TmCoGe (Pnma, orthorhombic) by DFT (PBE) → formation energy -0.7 eV per atom
LaYGa₂O₆ (R32, rhombohedral) by DFT (PBEsol) → calculated band gap 3.3 eV